In the lab, Ir2Nd (Fd-3m) shows a saturation moment per atom of 0.49 μB (cubic Laves). C15 Ir2Nd was studied in AM05+U, where its magnetic moment equals 1.07 μB per atom.
CuHgNaSSe3Sn in P1 was studied in r2SCAN meta-GGA, where its density equals 5.291 g/cm³, its avg. NN distance rNN equals 2.444 Å, its cell parameter a equals 5.970 Å, its lattice constant b equals 6.038 Å, its c equals 7.194 Å and its mean interatomic distance between sodium and its 4 nearest neighbouring atoms equals 2.756 Å.
Within SevenNet-0 (machine-learned potential), SrNiSiN in P4/nmm (remark: doubtful: it relaxed to a cell whose proportions differ from the given one's by over 8%) is found to have a single-crystal elastic constant C44 of 36.59 GPa, a Poisson's ratio (Voigt–Reuss–Hill average) of 0.347, a speed of sound (longitudinal, polycrystalline) of 5.341 km/s, a transverse wave speed cT in a polycrystalline solid of 2.582 km/s and a θD from elastic constants of 344.4 K.
Bi2CsKO5 in P1 was studied in DFT (PBEsol) (remark: doubtful), where its mean atomic volume equals 22.6 A^3/atom.
Within DFT (PBEsol), AlNi2Ru3 in P3m1 (remark: without LO-TO splitting) is found to have a highest Γ-point phonon frequency of 375 cm⁻¹.
Ag3Au3Ca2Ga4 in Imm2 was studied in HSE06 hybrid DFT, where its mean atomic volume equals 19.8 A^3/atom.
Within r2SCAN meta-GGA, CuLa2Pt in Amm2 is found to have a mean atomic volume of 25.3 A^3/atom.
Within revM06, kesterite Cu2GeTe4Zn is found to have a mean atomic volume of 27.6 A^3/atom.
Within vdW-DF3-opt1, C4CdHgN4S4 in I-4 is found to have a formation energy of 0.14 eV atom⁻¹.
Al3LuPt2 in P6/mmm was studied in DFT (PBEsol) (remark: without LO-TO splitting), where its highest Γ-point phonon frequency equals 496 cm⁻¹.
Within DFT (PBEsol), B3CNb2Zr2 in Cmmm is found to have a mean atomic volume of 12.7 A^3/atom.
Within MACE-MPA-0 (machine-learned potential), CsNaPH in P3m1 is found to have a mean atomic volume of 27.6 A^3/atom.